First-principles data

Calculations on a Ge-for-Sb substitution (Ge_Sb) in Ba2ScSbO6 (space group Fm-3m, cubic) (site fraction 1/4) with r²SCAN+rVV10 (remark: doubtful) yield a net spin magnetisation per cell of 0.937 μ_B.